We ran r²SCAN on ZrNH (F-43m) and found that its ρ_calc is 5.62 g/cm3, its energy relative to competing phases is 29 meV atom⁻¹ and its atomisation energy per atom is 5.56 eV/atom. When MoTc2C2 (P63/mmc) is calculated with r²SCAN, the modulus of elasticity in shear is 227 GPa and the tensile modulus is 563 GPa. We ran r²SCAN on the (001) surface of Ti4TaN5 (I4/m) and found that its vacuum work function is 2.8 eV. We ran r2SCAN+rVV10 on Al2Cd2Te5 (#5) and found that its mean atomic volume is 33 Å3/atom. When Sn2HgCu2Mg (#115) is calculated with r²SCAN, the modulus of elasticity in shear is 32 GPa and the tensile modulus is 83 GPa. When ullmannite-type IrSbS is calculated with DD-r2SCANH with spin-orbit coupling, the calculated VBM–CBM gap is 1.9 eV. We ran r²SCAN on the (106) face of ZrSi2 (#137) and found that its γ_surf is 1.6 J/m2. We ran Boltzmann equation in the hybrid HSE06 on Ti2O3 (#71) (temperature: 300) and found that its average fractional linewidth Γ/ω at T = 300 K from the HSE06 phonon BTE is 1.77 % and its κC/(κP + κC) at 300 K (phonon BTE, HSE06) is 1.49 %. When GaIn2NaF6 (#225) is calculated with r²SCAN, the formation energy per atom is -2.5 eV/atom. We ran r2SCAN+rVV10 on MgIn2P4 (I-42d) and found that its formation energy per atom is -0.3 eV/atom. We ran r²SCAN on PtFe2Se9 (#4) and found that its mean atomic volume is 20 Å3/atom. We ran r²SCAN on the (100) surface of TlSr2LaO4 (P4/mmm) (remark: perhaps lowered by a distortion) and found that its γ_surf is 0.3 J/m2.